First-principles data

formula, space group, case, functional, remark, result
CuS, R3m, -, vdW-DF-cx, -, electronic density of states near the Fermi level (within about 0.2 eV) 0.776 states/eV per atom
monoclinic AuAsSe, P2₁/m, under an applied pressure of 3 GPa, mBEEF, doubtful, electronic density of states near the Fermi level (within about 0.2 eV) 0.371 states/eV per atom
tetragonal Co₃Ag₃Sn₂, P4̄m2, -, PBEsol, -, electronic density of states near the Fermi level (within about 0.2 eV) 0.678 states/eV per atom; spin polarisation near the Fermi level -27.02 %; max. atomic spin moment m_s 0.940 Bohr magnetons
tetragonal CuTa₂Sb₃, P4̄m2, -, HSE06, -, electronic density of states near the Fermi level (within about 0.2 eV) 0.455 states/eV per atom
HfFeNiSi2, I-4m2, -, r2SCAN, -, electronic density of states near the Fermi level (within about 0.2 eV) 0.484 states/eV per atom
monoclinic LuZrFeGe₂, C2/m, with the lattice vectors of ScZrFeGe₂, r²SCAN+rVV10, -, electronic density of states near the Fermi level (within about 0.2 eV) 0.609 states/eV per atom
Cd4GeTe5, R-3m, on the lattice of Cd4SnTe5, HSE06, -, electronic density of states near the Fermi level (within about 0.2 eV) 0.167 states/eV per atom
trigonal WNb₂S₃Se₃, P3m1, -, r²SCAN+SOC, -, electronic density of states near the Fermi level (within about 0.2 eV) 0.532 states/eV per atom